{"formula": "ZnCdSn2O6", "sg": "R3", "xc": "AM05", "remark": "doubtful: it includes the strain energy of another functional's geometry", "enthalpy of formation [eV atom⁻¹]": -1.45}
{"formula": "AlBAs2", "sg": "P3m1", "xc": "PET-MAD-S 1.6 (machine-learned potential)", "remark": "doubtful: it includes the strain energy of another functional's geometry", "enthalpy of formation [eV atom⁻¹]": 0.20}
{"formula": "magnesium tin nitride (MgSnN2)", "sg": "P3m1", "xc": "r²SCAN", "enthalpy of formation [eV atom⁻¹]": -0.37}
{"formula": "W2O3S3", "sg": "Cmm2", "xc": "PBE+D3(BJ)", "enthalpy of formation [eV atom⁻¹]": -1.08}
{"formula": "GeZrO3", "sg": "Amm2", "xc": "r²SCAN", "remark": "doubtful: it includes the strain energy of another functional's geometry", "enthalpy of formation [eV atom⁻¹]": -2.49}
{"formula": "Ni2Au3Al3", "sg": "P4mm", "xc": "PBE", "remark": "doubtful: it includes the strain energy of another functional's geometry", "enthalpy of formation [eV atom⁻¹]": -0.31}
{"formula": "PtCo6CuAl8", "sg": "Pmmm", "xc": "LDA", "enthalpy of formation [eV atom⁻¹]": -0.67}
{"formula": "Y2Co8GaAl", "sg": "Cmmm", "xc": "PET-OMat-S (machine-learned potential)", "enthalpy of formation [eV atom⁻¹]": -0.25}
{"formula": "Fe3CoPt3Ni5", "sg": "Pmm2", "xc": "PBE", "remark": "doubtful: it includes the strain energy of another functional's geometry", "enthalpy of formation [eV atom⁻¹]": -0.16}
{"formula": "LiInSi2O6", "sg": "Pmm2", "xc": "PBEsol", "enthalpy of formation [eV atom⁻¹]": -2.29}
{"formula": "CuY2SnS6", "sg": "P-6m2", "xc": "PBE", "enthalpy of formation [eV atom⁻¹]": -1.05}
{"formula": "CuSnO2", "sg": "P4mm", "xc": "LDA", "enthalpy of formation [eV atom⁻¹]": -0.92}
{"formula": "TaAlN2", "sg": "P-3m1", "xc": "MACE-MPA-0 (machine-learned potential)", "enthalpy of formation [eV atom⁻¹]": -0.96}
{"formula": "Te2SnO6", "sg": "P21/c", "xc": "PBEsol", "enthalpy of formation [eV atom⁻¹]": -1.30}
{"formula": "B1 rubidium chloride", "xc": "SevenNet-0 (machine-learned potential)", "enthalpy of formation [eV atom⁻¹]": -2.02, "measured": "formation enthalpy = -430.5 kJ/mol (298 K)"}
{"formula": "RuNiGeSi", "sg": "P21/m", "xc": "PET-OMat-S (machine-learned potential)", "enthalpy of formation [eV atom⁻¹]": -0.38}
{"formula": "LiAlNb2O6", "sg": "Pmm2", "xc": "r²SCAN", "enthalpy of formation [eV atom⁻¹]": -2.62}
{"formula": "strontium manganese trioxide (SrMnO3)", "sg": "I4/mcm", "xc": "PBEsol", "enthalpy of formation [eV atom⁻¹]": -2.39}
{"formula": "TiMo2C3", "sg": "P-6m2", "xc": "PBE", "enthalpy of formation [eV atom⁻¹]": -0.19}
{"formula": "Al4PAs3", "sg": "Cm", "xc": "LAK", "enthalpy of formation [eV atom⁻¹]": -0.61}
{"formula": "Y2PdCdSn4", "sg": "P4/mmm", "xc": "PBE", "remark": "doubtful: it includes the strain energy of another functional's geometry", "enthalpy of formation [eV atom⁻¹]": -0.51}
{"formula": "cubic Laves phase CaPt2", "xc": "rSCAN", "remark": "doubtful: it includes the strain energy of another functional's geometry", "enthalpy of formation [eV atom⁻¹]": -0.98}
{"formula": "ScBN2", "sg": "P-6m2", "xc": "MACE-MPA-0 (machine-learned potential)", "remark": "doubtful: it includes the strain energy of another functional's geometry", "enthalpy of formation [eV atom⁻¹]": -0.13}
{"formula": "In5As2Sb3", "sg": "R3m", "xc": "PBEsol", "enthalpy of formation [eV atom⁻¹]": -0.10}